DFT-HSE06 predicts that V_O defect in the interface region of a-HfO2 on a-SiO2 (2.0 Å into the amorphous HfO2 from interface 1, total charge +1, reaction: H in the O vacancy → the vacancy + H on a nearby anion) (remark: one path at one site in one model; the products have a lower arrangement; not checked against measurements) has a backward barrier of 0.41 eV and a reaction energy of 2.45 eV.
DFT-HSE06 predicts that regular Si-Si bond near the SiO2/Si(001) interface (0.2 Å into the amorphous SiO2 from interface 2, total charge +1, reaction: Si-H-Si → Si-Si + H on a nearby anion) (remark: one path at one site in one model; the products have a lower arrangement; not checked against measurements) has a backward barrier of 1.26 eV and a reaction energy of 0.35 eV.
HSE06-D3(BJ)//r2SCAN+rVV10 gives the reaction GeH4(g) + H* → GeH3* + H2(g) (exchange with a surface group; the molecule's Ge atom gives one of its own H atoms to the leaving group, and takes the surface's) at a surface Si atom on H-passivated Si(001)-(2×1) with one P atom immediately below the reaction site (2.36 nm² surface cell) (remark: not checked against measurements; its electronic state is in doubt; other bonds change too; the product isn't quite the equation's; the saddle covers only part of the step) a reverse reaction barrier relative to the adsorbed product state of 0.96 eV.
rev-vdW-DF2//r2SCAN+rVV10 gives the reaction Ge2H6(g) + Cl* → GeH3* + GeH3Cl(g) (exchange with a surface group; the two bonds swap partners) at a surface Si atom that is rebonded to a step on Cl/Si(001)-(2×1) with rebonded SB-type steps (4.73 nm² surface cell) (remark: not checked against measurements; other bonds change too; the product isn't quite the equation's) a reverse reaction barrier relative to the adsorbed product state of 0.71 eV.
HSE06+D3(BJ) predicts that an O vacancy near the interface of a-HfO2 on ML WS2 (3.2 Å into the amorphous HfO2 from interface 1, total charge +1, reaction: H in the O vacancy → the vacancy + H on a nearby anion) (remark: one path at one site in one model; the products have a lower arrangement; not checked against measurements) has a backward barrier of 0.47 eV and a reaction energy of 1.96 eV.
HISS gives a regular O atom near the interface of amorphous HfO2 on amorphous InGa3Zn2O8 (2.0 Å into the amorphous HfO2 from interface 1, total charge +1, reaction: O-H → H on another O, sought towards the channel's middle) (remark: one path at one site in one model; the products have a lower arrangement; not checked against measurements) a backward barrier of 0.95 eV.
DFT-HSE06 predicts that an O vacancy near the interface of SiO2 on the polar faces of Al0.25Ga0.75N (1.0 Å into the amorphous SiO2 from interface 1, the metal face, (0001), of Al0.25Ga0.75N against SiO2, total charge 0, reaction: the O vacancy + H2 → 2 H on its cations) (remark: one path at one site in one model; not checked against measurements) has a backward barrier of 1.37 eV.
DFT-r2SCAN gives a Si dangling bond (backed by two Si and one O) near the interface of SiO2 on Si0.75Ge0.25(001) strained to Si (0.7 Å into the Si0.75Ge0.25 from interface 2, total charge -1, reaction: Si-H + H in a bond of the channel → bare Si + H2) (remark: one path at one site in one model; the bonds that change differ from those named; the products have a lower arrangement; the same calculation in HSE06 missed its lab check) a backward barrier of 0.14 eV and a reaction energy of 0.81 eV.
DFT-r2SCAN predicts that a Ga dangling bond back-bonded to three N atoms near the interface of Si3N4 on the polar faces of Al0.25Ga0.75N (0.6 Å into the Al0.25Ga0.75N from interface 1, the metal face, (0001), of Al0.25Ga0.75N against Si3N4, total charge 0, reaction: Ga• + H2O → Ga-OH + H) (remark: one path at one site in one model; the bonds that change differ from those named; a higher saddle may be missing; the products have a lower arrangement; not checked against measurements) has a backward barrier of 0.81 eV.
HSE06-D3(BJ)//r2SCAN+rVV10 predicts that the etch step (*O)SiF3 + HF(g) + H2O(g) → *OH + H2O(g) + SiF4(g) (HF breaking the last Si-O back bond, with H2O as the proton's relay; once the site has reacted with 2 HF) on SiO2 (amorphous, free surface OH: 1.4 nm⁻²) (Si site, reactant r(Si-F) = 1.56, 1.57, 1.58 Å and r(Si-O) = 1.59 Å, rupture of the 1.59 Å bond, A_cell = 1.45 nm²) (remark: r2SCAN+rVV10 missed its lab check on barriers; a higher saddle may lie on the way; one patch of a glass that a learned potential made; one site of one small amorphous model; the saddle covers only a later part of the step; the saddle covers only part of the step; the surface is metastable, as it has a lower form) has an activation energy of the reverse reaction starting from the adsorbed products of 0.51 eV.
HISS predicts that an ordinary near-interface As–As bond in Al2O3/In0.5Ga0.5As(001) (As-terminated substrate) (1.2 Å into the In0.5Ga0.5As from interface 1, the upper As-terminated (001) face of In0.5Ga0.5As against Al2O3, total charge +1, reaction: among the atoms of As-H-As, a step that breaks As-As and As-H and forms As-As, O-H and Al-O) (remark: one path at one site in one model; a more direct path may be much lower; more than one step, with one saddle converged; the products have a lower arrangement; not checked against measurements) has a backward barrier of 0.42 eV.
rev-vdW-DF2//r2SCAN+rVV10 predicts that the etch step *Ru + *OH + HBr(g) → *Ru-Br + H2O(g) (HBr turning OH into H2O; once the site has reacted with 1 HBr) on Ru(0001), with a quarter layer of O in hcp hollows (2×2) (1.01 nm² surface cell) (remark: not checked against measurements; a barrierless path may exist; a higher saddle may lie on the way; a lower path may exist; the reference surface relaxed to a lower form; the saddle covers only a later part of the step; the saddle covers only part of the step; the saddle may be that of another motion) has an activation energy of the reverse reaction, measured from the adsorbed products of 0.23 eV.
rev-vdW-DF2//r2SCAN+rVV10 predicts that the etch step *MoF2 + *F → MoF3(g) (the Mo is an adatom, and takes F from the terrace) on Mo(110) with 3.6 F per nm² on its terrace (1.12 nm² cell) (remark: not checked against measurements; a structure isn't fully relaxed; its electronic state is in doubt) has an activation energy of the reverse reaction, measured from the adsorbed products of 0.08 eV.
DFT-r2SCAN gives an O vacancy near the amorphous-Al2O3/bixbyite-In2O3(001) interface (1.1 Å into the amorphous Al2O3 from interface 2, total charge +1, reaction: H in the O vacancy → the vacancy + H on a nearby anion) (remark: one path at one site in one model; an end point may not be fully relaxed; more than one step, with one saddle converged; the products have a lower arrangement; not checked against measurements) a backward barrier of 0.89 eV.
HISS gives an O vacancy near the interface of amorphous HfO2 on amorphous InGaZn4O7 (1.8 Å into the amorphous InGaZn4O7 from interface 1, total charge +2, reaction: H in the O vacancy + H on a nearby anion → the vacancy + H2) (remark: one path at one site in one model; not checked against measurements) a backward barrier of 0.24 eV.
HISS predicts that a near-interface V_O at the 4H-SiC(11-20)/SiO2 interface (0.0 Å into the amorphous SiO2 from interface 1, total charge 0, reaction: Si-Si + H2O → Si-OH + H-Si) (remark: one path at one site in one model; an end point may not be fully relaxed; may include a change elsewhere in the stack; not checked against measurements) has a backward barrier of 1.83 eV.
RPBE//r2SCAN+rVV10 predicts that the etch step *OH + *OH → *O + H2O(g) (H2O forming from OH and a neighbouring OH; once the site has reacted with 2 HBr) on clean SrO-terminated (001) surface of tetragonal SrTiO3 (1.21 nm² surface cell) (remark: not checked against measurements; a higher saddle may lie on the way; the initial surface may have a lower form; the product is barely a minimum; the saddle covers only a later part of the step; the saddle covers only part of the step) has an activation energy of the reverse reaction, measured from the adsorbed products of 0.03 eV.
RPBE gives normal Al-O bond near the interface of a-Al2O3 on a-InGa3Zn2O8 (1.9 Å into the amorphous Al2O3 from interface 1, total charge 0, reaction: Al-O + H2 → Al-H + H-O) (remark: one path at one site in one model; the bonds that change differ from those named; the end is hardly a minimum; not checked against measurements) a backward barrier of 0.02 eV and a reaction energy of 0.90 eV.
RPBE//r2SCAN+rVV10 predicts that the etch step CCl4(g) → CCl3 (near the surface, with no covalent bond to it) + Cl (on 1 Al), where the CCl3 is held as a cation (CCl4 breaking its C-Cl bond) on clean α-Al2O3(0001) surface (1.37 nm² surface cell) (remark: not checked against measurements; the product is barely a minimum) has a barrier height for the reverse reaction of 0.01 eV.
DFT-r2SCAN predicts that V_O defect in the interface region of a-Al2O3 on a-InGaZn4O7 (1.4 Å into the amorphous InGaZn4O7 from interface 2, total charge 0, reaction: the O vacancy + H2 → 2 H on its cations) (remark: one path at one site in one model; not checked against measurements) has a backward barrier of 1.22 eV.
HSE06-D3(BJ)//r2SCAN+rVV10 gives the reaction NH3(g) → NH2* + H* (dissociative adsorption; NH2 goes to the Ga atom and H to the N atom) at two bonded surface atoms (bare Ga and bare N) on clean (10-10) surface of GaN (1.32 nm² surface cell) (remark: r2SCAN+rVV10 missed its lab check on barriers; a state may be no true minimum) a reverse activation barrier E_a(rev) of 1.20 eV.
HISS predicts that normal Al-O bond near the interface of a-Al2O3 on a-InGaZnO4 (0.8 Å into the amorphous Al2O3 from interface 2, total charge 0, reaction: Al-O + H2 → Al-H + H-O) (remark: one path at one site in one model; the end is hardly a minimum; not checked against measurements) has a backward barrier of 0.03 eV and a reaction energy of 0.66 eV.
HISS predicts that Si dangling-bond defect of the N_2O≡Si type near the interface of Si2N2O on Si(001) (3.5 Å into the amorphous Si2N2O from interface 1, total charge 0, reaction: Si-H + HF → Si-F + H2) (remark: one path at one site in one model; the products have a lower arrangement; not checked against measurements) has a backward barrier of 2.06 eV and a reaction energy of -0.42 eV.
rev-vdW-DF2//r2SCAN+rVV10 predicts that the reaction H* + H* → H2(g) (recombinative desorption) at two neighbouring rebonded atoms at a step's foot (Ge-H and Ge-H) on H/Si(001)-(2×1) with rebonded SB-type steps (4.73 nm² surface cell) (remark: r2SCAN+rVV10 missed its lab check on barriers; its electronic state is in doubt) has a reverse reaction barrier relative to the adsorbed product state of -0.05 eV.